Simulation summary

crystal & space group & system & theory & remark & result \\
\hline
equiatomic iron-cobalt & Pm-3m, No. 221 & [110] tensile deformation with full transverse and shear relaxation & PBEsol & - & strain energy (at 1% tensile strain) 1.0 meV/atom; strain energy (at 2.5% tensile strain) 5.9 meV/atom; strain energy (at 5% tensile strain) 23.0 meV/atom; strain energy (at 7.5% tensile strain) 49.9 meV/atom; strain energy (at 10% tensile strain) 85.7 meV/atom; strain energy (at 12.5% tensile strain) 129.2 meV/atom \\
magnesium aluminate & Fd-3m, No. 227 & spinel-type structure, shear on the (111) plane in the [1-10] direction, remaining stresses relaxed to zero & r2SCAN & - & strain energy (at 21% shear strain) 86.9 meV/atom; strain energy (at 24.5% shear strain) 112.4 meV/atom \\
lithium tantalate & R3c, No. 161 & LiNbO3 structure, under uniaxial tensile stress along [10-11] & r2SCAN & past the first instability in r2SCAN & strain energy (at 10% tensile strain) 58.5 meV/atom \\
zirconium trialuminide & I4/mmm, No. 139 & D0₂₃, shear on the (001) plane in the [110] direction, remaining stress components relaxed to zero & r2SCAN & - & strain energy (at 1.4% shear strain) 1.0 meV/atom; strain energy (at 3.5% shear strain) 6.1 meV/atom; strain energy (at 7% shear strain) 24.0 meV/atom; strain energy (at 10.5% shear strain) 52.9 meV/atom; strain energy (at 14% shear strain) 91.3 meV/atom; strain energy (at 17.5% shear strain) 137.7 meV/atom \\
BeO & P63mc & wurtzite structure, in shear on (0001) along [2-1-10], other stresses relaxed & r2SCAN & - & strain energy (at 21% shear strain) 124.7 meV/atom; strain energy (at 24.5% shear strain) 163.6 meV/atom; strain energy (at 28% shear strain) 204.9 meV/atom; strain energy (at 31.5% shear strain) 247.7 meV/atom; strain energy (at 35% shear strain) 290.7 meV/atom; strain energy (at 38.5% shear strain) 332.5 meV/atom \\
NiAl3 & Pnma & cementite-type structure, axes c < a < b, in shear on (010) along [100], other stresses relaxed & r2SCAN & - & strain energy (at 1.4% shear strain) 0.6 meV/atom; strain energy (at 3.5% shear strain) 3.7 meV/atom; strain energy (at 7% shear strain) 14.9 meV/atom; strain energy (at 10.5% shear strain) 34.1 meV/atom; strain energy (at 14% shear strain) 61.0 meV/atom; strain energy (at 17.5% shear strain) 93.8 meV/atom \\
molybdenum phosphide & P-6m2, No. 187 & WC prototype, fully relaxed shear in the (10-10)[-12-10] slip system & r2SCAN & - & strain energy (at 1.4% shear strain) 1.1 meV/atom; strain energy (at 3.5% shear strain) 6.7 meV/atom; strain energy (at 7% shear strain) 26.3 meV/atom; strain energy (at 10.5% shear strain) 57.6 meV/atom; strain energy (at 14% shear strain) 98.8 meV/atom; strain energy (at 17.5% shear strain) 147.6 meV/atom \\
ceria & Fm-3m, No. 225 & fluorite structure, (001)[100] shear, other stress components relaxed & r2SCAN & - & strain energy (at 1.4% shear strain) 0.4 meV/atom; strain energy (at 3.5% shear strain) 2.8 meV/atom; strain energy (at 7% shear strain) 11.2 meV/atom; strain energy (at 10.5% shear strain) 25.3 meV/atom; strain energy (at 14% shear strain) 44.9 meV/atom; strain energy (at 17.5% shear strain) 69.8 meV/atom \\